| formula | space group | theory | remark | Li3BiO4–Na3BiO4 mixing energy (I4/mmm endmembers as reference) [meV/atom] |
|---|---|---|---|---|
| Na5LiBi2O8 | Cmmm | DFT-LDA | doubtful: it includes the strain energy of another functional's geometry | 10.02 |